defect complex of an oxygen vacancy and an added fluorine atom near the a-SiO2/a-InGaZnO4 heterointerface (model 2) (within non-crystalline SiO2, 0.4 Å from interface no. 1) was studied in HSE06 (remark: one site in one model; one charge is only metastable; includes a wider rearrangement of the stack; this method missed its lab check), where its +1/0 trap level above the valence band edge of amorphous InGaZnO4 equals 4.67 eV and its +1/-1 trap level above the valence band edge of amorphous InGaZnO4 equals 3.63 eV.

NaTaO3 in its perovskite form (space group 62 (Pnma), zero applied stress, pseudo-cubic basis with c ≥ b ≥ a) was studied in PBEsol (remark: the same calculation in r2SCAN+rVV10 missed its lab check; the soft mode is very sensitive to the pseudopotentials), where its soft-mode frequency along the a axis equals 83 cm⁻¹, its soft TO mode frequency for E ∥ b equals 83 cm⁻¹, its wavenumber of the soft transverse optical phonon polarised along c equals 96 cm⁻¹, its ratio of the soft-mode dielectric strength to the ionic permittivity along a equals 0.52, its relative contribution of the soft mode to the lattice dielectric constant along b equals 0.52 and its fractional soft-mode contribution to ε_ion along c equals 0.92.

Within transition-state theory on optB88-vdW//r²SCAN+rVV10, bis(ethylcyclopentadienyl)ruthenium adsorbed on a full inhibitor layer of (dimethylamino)trimethylsilane (bound by SiMe3(NMe2) → SiC5H14N* + ½ H2; 1.9 per nm²) on bare Ru(0001) (1.57 nm² cell, gas at 10 Pa) (remark: not checked against measurements; with estimated vibrations) is found to have a log10(θ) at adsorption-desorption equilibrium for the intact molecule, 250 °C, reactions ignored of -7.3.

Within HSE06, substitutional Ga on the C site (GaC) in 3C-silicon carbide (remark: not checked against measurements) is found to have a lowest stable defect charge state of -1 e.

An In atom (bonded to 6 O; 2.89 Å from the defect) at an O vacancy holding two H (charge +2; as one H on metal and a hydroxyl; the missing O was bonded to 1 In and 2 Ga; nearest metals Ga at 1.8 Å, Ga at 1.9 Å, In at 2.4 Å, Ga at 3.4 Å and In at 3.8 Å) in amorphous In-Ga oxide (In:Ga = 1:1) was studied in r²SCAN (remark: not checked against measurements; a learned potential made the glass; without the cell's charged background, about 0.2 eV higher per unit of positive charge; with the core hole its sign may differ), where its initial-state In 1s core-level binding energy shift relative to the In average in the defect-free film equals -0.43 eV and its ΔE_B(In 1s, initial state) with respect to the same site in the defect-free cell equals -0.11 eV.

Sr-doped antipolar orthorhombic Pbca HfO2 with 3.12% Sr on the cation sites and 1.56% charge-compensating O vacancies on the O sites (epitaxially strained to the (001) plane of the polar phase at -2% biaxial strain, in its own lowest-energy orientation, single Hf31SrO63 SQS) was studied in PBEsol (remark: not checked against measurements), where its computed VBM–CBM gap (counting any defect levels) equals 4.2 eV.

The band of the C-H stretch of CH bonded to two C and Hf (5 modes per cell) at the reacting site after the step O-H* + O-Hf(C5H5)(NMe2)2* → (O)2Hf(C5H5)(NMe2)* + HNMe2 (earlier: HfCp(NMe2)3 binds at O-H and loses NMe2 as HNMe2) on amorphous SiO2 slab bearing 4.1 OH per square nanometer of surface (1.5 nm² surface cell) was studied in PBEsol (remark: not checked against measurements; one small patch, and a learned potential made the glass; the product may have lower forms), where its infrared intensity per cell for polarization perpendicular to the surface equals 8.5 km/mol.

gaseous GaI (name: gallium monoiodide) was studied in ωB97M-V//ωB97X-D3(BJ) (remark: not checked against measurements; probably a little low, as the bonds to iodine come out too short), where its electron affinity (vertical) equals 0.30 eV and its vertical electron detachment energy of the anion equals 0.54 eV.

Within optB86b-vdW on r²SCAN geometries, interstitial Al (Al_i) in tantalum monocarbide (TaC) in Fm-3m, cubic (remark: not checked against measurements) is found to have a solution energy of Al relative to bulk Al of 8.01 eV.

Within B2GP-PLYP-D3(BJ)//ωB97X-D3(BJ), the gas-phase bond fission of TaHF3 yielding TaF3 + H (remark: not checked against measurements) is found to have a bond dissociation energy at 0 K of 2.52 eV.

the first intermediate in the aqueous cleavage of the B-O bond of B(OH)2-OSi(OH)3 (a cluster model of borosilicate glass) by two HF (3 further explicit waters, etchant at 1 mol/L, its parts already together, associative path; at this point: adduct) was studied in ωB97M-V/SMD//B3LYP-D4, where its Wiberg bond index of the B–O bond to the leaving group equals 0.80, its IAO net charge q(B) of the central atom equals 0.95 e, its leaving O atom charge (IAO) equals -0.90 e and its Wiberg bond order of the new B–F bond equals 0.70.

Within ωB97X-D3(BJ), the gas-phase oxidative addition IrCp(CO) + Si2H6 → Ir(SiH3)2Cp(CO) is found to have a r(Si···Si) in the product, broken bond of 3.05 Å, a product Mayer bond order (MBO) for the broken Si–Si bond of 0.13, a product Ir-Si bond length (bond formed by the reaction) of 2.35 Å and a Hirshfeld charge on Ir in the product of 0.04 e.

F on O's site next to F on O's site in cubic Y2O3 in Ia-3 (in its lowest form at each charge) was studied in HSE06 (remark: not checked against measurements), where its (-1/0) defect level above the top of the valence band equals 5.25 eV, its pressure coefficient of the energy separation from the VBM up to the (0/-1) level equals 30 meV/GPa and its pressure derivative of the (0/-1) level depth below the conduction-band minimum equals -1 meV/GPa.

The etch step (*Si)SiF3 + H2O(g) → *SiH + SiF3(OH)(g) (H2O breaking the last Si-Si back bond) on mono-H-terminated Si(111), one H per top-layer Si (1.15 nm² supercell) was studied in ωB97M-V//r²SCAN+rVV10 with a CCSD(T) cluster correction (remark: not checked against measurements), where its adsorption energy of the reactant in the initial state, negative when bound equals -0.19 eV, its E_rxn, isolated reactants to isolated products equals -0.93 eV, its final-state energy before desorption, relative to the separated reactants equals -1.13 eV and its energy of the desorbed gaseous product relative to its adsorbed state equals 0.20 eV.

Within ωB97M-V//ωB97X-D3(BJ), the gas-phase oxidative addition Mo(CO)5 + HI → MoHI(CO)5 (remark: this method missed its lab check on activation energies; part of the path wasn't followed, so the barrier may be higher; one step's saddle wasn't found in DFT) is found to have a relative enthalpy ΔH of the singlet TS in step 2 of 2 at 298 K (separated reactants as zero) of -66.7 kJ mol⁻¹.

gaseous Pt(MeCp)Me2 (name: dimethyl(methylcyclopentadienyl)platinum) was studied in ωB97X-D3(BJ), where its Pt Hirshfeld charge equals 0.38 e, its total Hirshfeld charge of the CH₃C₅H₄ fragment equals -0.03 e, its charge per CH3 ligand (Hirshfeld) equals -0.18 e, its Hirshfeld spin population ρ_spin(Pt) equals 0.56, its integrated Hirshfeld spin density on the methylcyclopentadienyl ligand equals 0.40 and its unpaired spin population on each methyl ligand from Hirshfeld analysis equals 0.02.

A Sn atom (bonded to 2 N) of gaseous bis(bis(trimethylsilyl)amido)tin (Sn(hmds)2) (free gas-phase molecule) was studied in PBEsol ΔSCF on r²SCAN+rVV10 geometries (remark: its calibration, in a metal, may not carry over), where its Sn 3d5/2 ionization potential (IP, relative to vacuum, aligned to one experimental line) equals 491.59 eV.

Within r²SCAN+rVV10 on rescaled rev-vdW-DF2 geometries, inward diffusive transport of hydrogen at the stepped (211)-oriented Ir surface (H areal density 1.4 nm⁻², from the energetically preferred site in the top 2.15 Å to that 2.15–4.3 Å below the surface) is found to have an overall energy barrier without zero-point correction of 0.61 eV.

Within HSE06 on r²SCAN geometries, an O atom (bonded to 2 In, 1 Ga and 1 Zn; 2.99 Å from the defect) at an O vacancy holding one H (charge +1; as H on metal; the missing O was bonded to 3 In and 1 Ga; nearest metals Ga at 1.8 Å, In at 2.4 Å, In at 2.5 Å, In at 2.5 Å and Ga at 3.6 Å) in amorphous In-Ga-Zn-O (In:Ga:Zn = 2:1:2) (remark: such values missed their lab check; a learned potential made the glass) is found to have a nuclear quadrupole coupling constant C_Q of ¹⁷O of -3.50 MHz.

Within ωB97M-V/C-PCM//B3LYP-D4 with no outer waters and a literature proton hydration energy, the acid dissociation [Au(OH)3(H2O)] ⇌ [Au(OH)4]⁻ + H⁺ in water (remark: the same calculation in ωB97M-V/SMD missed its lab check) is found to have an acid dissociation constant (pKa) at 25 °C of 1.3.

Interstitial Mo (Mo_i) in rhombohedral aluminium fluoride (at the chemical-potential limit giving the lowest formation energy, Δμ(Mo) = 0 eV (elemental reference)) was studied in r²SCAN with HSE06 band edges (remark: a lower state may be missing; an unsure finite-size correction; not checked against measurements), where its formation energy in the +4 charge state with the Fermi level at the valence band maximum equals -9.65 eV, its formation energy in the +3 charge state with the Fermi level at the valence band maximum equals -8.78 eV, its formation energy in the +2 charge state with the Fermi level at the valence band maximum equals -4.54 eV, its formation energy in the -3 charge state with the Fermi level at the valence band maximum equals 38.73 eV and its defect formation energy E^f for a mid-gap Fermi level equals 5.98 eV.

Within r²SCAN, an ordered alloy with Sb substituting for 1 of 4 As atoms in gallium(III) arsenide (GaAs) in F-43m, cubic (neutral Ga4As3Sb supercell, space group P-43m, uniaxial tension along [111], all other stress components relaxed) is found to have a true axial stress σ_t under 1% tensile strain of 1.28 GPa, a true axial stress σ_t under 2.5% tensile strain of 3.12 GPa, a true axial stress σ_t under 5% tensile strain of 5.89 GPa, a true axial stress σ_t under 7.5% tensile strain of 8.25 GPa, a true axial stress σ_t under 10% tensile strain of 10.1 GPa and a true axial stress σ_t under 12.5% tensile strain of 11.4 GPa.

An O atom (bonded to 2 In, 1 Ga and 1 Zn at 1.95 to 2.29 Å) in amorphous InGaZnO4 (cooled at 3 K/ps) (defect-free, quenched sample 7) was studied in r²SCAN (remark: such values missed their lab check; a learned potential made the glass), where its nuclear quadrupole coupling constant C_Q of ¹⁷O equals -1.87 MHz and its asymmetry parameter η of the electric field gradient tensor equals 0.50.

Within r²SCAN+rVV10, the reaction [CHO2]* + Mo(CO)6 → [CHO2]Mo(CO)5* + CO at a full inhibitor layer of HCOOH (bound by HCOOH + NH2* → CHO2* + NH3; 4.3 per nm²) on amorphous Si3N4 with 4.3×10¹⁴ cm⁻² NH2 and 4.3×10¹⁴ cm⁻² NH (surface cell area 1.16 nm²) (remark: not checked against measurements; an unconfirmed saddle; its edge-sharing tetrahedra may be unusually reactive; one patch of a glass that a learned potential made; the slab has a lower form) is found to have an E_TS relative to the separated reactants of 0.78 eV and an E_a from the adsorbed state of 1.35 eV.

Co_6 cluster on bare TaN(100) with a distorted cubic structure of the substrate (unreacted with the surface) was studied in RPBE (remark: the same calculation in r2SCAN+rVV10 missed its lab check; a soft, vacancy-free slab, unlike the real crystal; the flat form isn't level), where its energy of the heaped or upright form less the flat-lying form equals -0.14 eV.

Within ωB97M-V/SMD//B3LYP-D4, In–As bond cleavage in In(OH)2(H2O)-AsH2 (InAs cluster model) by acetic acid in aqueous solution (pathway with the entering group first bound to the metal, at 1 M etchant with 3 more explicit waters) (remark: this method missed its lab check; the change with temperature is unreliable; the metal has fewer neighbors than in many solids, so may react far more easily than its film; the metal may hold too few waters; ωB97M-V's barriers on metals are below measured ones) is found to have a largest free energy barrier at 80 °C measured from the reactants or any preceding on- or off-pathway minimum of 99.0 kJ mol⁻¹ and a lg(k/s⁻¹) per bond from Eyring theory at 80 °C and c(etchant) = 1 mol/L of -1.8.

the gas-phase reaction GeEt2 → GeHEt + C2H4 was studied in transition-state theory on r²SCAN-D4//PBE0-D3(BJ) (remark: not checked against measurements; the saddle lies below the separated products), where its log10 of the high-pressure-limit rate constant in s⁻¹ at 200 °C equals 4.3, its log10 of the high-pressure-limit rate constant in s⁻¹ at 300 °C equals 6.7 and its log10 of the high-pressure-limit rate constant in s⁻¹ at 400 °C equals 8.4.

the gas-phase dissociative ionization e⁻ + SiMe → Si + CH3⁺ + 2 e⁻ was studied in CCSD(T)//ωB97X-D3(BJ) (remark: not checked against measurements), where its thermodynamic threshold (T = 0 K) equals 12.74 eV.

Within transition-state theory on rev-vdW-DF2//r²SCAN+rVV10, the reaction Ru(EtCp)2 → Ru(EtCp)* + EtCp* (Ru(EtCp)2 = bis(ethylcyclopentadienyl)ruthenium) at a full inhibitor layer of aniline (bound by aniline → C6H6N* + ½ H2; 2.6 per nm²) on bare (110) face of molybdenum (supercell area 1.54 nm², p_gas = 10 Pa) (remark: not checked against measurements; from a constrained structure, not a true saddle; its electronic state is in doubt; with estimated vibrations) is found to have a log10 of the first-order rate constant for reaction of the adsorbed species, in s⁻¹, at 250 °C of -49.3.

B20 AlPt in P2_13, cubic ((001) surface orientation, [100] transport direction, no grain boundaries, purely diffuse surface scattering) was studied in r²SCAN + a Boltzmann size-effect model (remark: not checked against measurements; its bulk resistivity comes from a calculation that missed its lab check; leaves out conduction by topological surface states), where its ρ(295 K) of a square wire, w = h = 5 nm equals 97.6 μΩ·cm, its ρ(295 K) of a square wire, w = h = 10 nm equals 62.1 μΩ·cm and its ρ(295 K) of a square wire, w = h = 20 nm equals 42.8 μΩ·cm.

Within ωB97M-V//r²SCAN+rVV10, AlCl3/wz-ZnO(10-10) (clean) (not dissociated, surface concentration 0.75E14 cm-2) (remark: not checked against measurements) is found to have an adsorption energy referenced to half a gas-phase Al2Cl6 molecule of -3.18 eV.

Within r²SCAN+rVV10, Al-doped tetragonal (P42/nmc) ZrO2 with Al on 6.25% of cation sites and compensating vacancies on 1.56% of O sites (fully relaxed Zr30Al2O63 supercell, one special quasi-random structure) is found to have a Z*(Al), mean of 3.24 e, a Z*(Zr), mean of 5.37 e and a Z*(O), mean of -2.66 e.